Calculated properties

formula  symmetry  case  theory  CBM depth below vacuum [eV]
yttrium tungsten nitride (YWN₃)  Ama2  (010) surface, t_film = 14.5 Å  optPBE-vdW  3.36